Ag2Ga7 in P-31m | r²SCAN | theoretical density 7.45 g/cm3
CaO5SiZr in C2/c | r²SCAN | theoretical density 3.88 g/cm3
F11YZr2 in Ibam | r²SCAN | theoretical density 3.92 g/cm3
GaSnY in I41md | r²SCAN | theoretical density 6.34 g/cm3
Bi2O2S in I4/mmm | r²SCAN (remark: elastically unstable) | theoretical density 9.03 g/cm3
Cr5La4O15Sr in C2/m | r²SCAN+U | theoretical density 6.57 g/cm3
AgAu3Sb4Sr2 in P-4m2 | r²SCAN+rVV10 | theoretical density 8.88 g/cm3
BiCeOS2 in P4/nmm | r²SCAN+rVV10 | theoretical density 6.57 g/cm3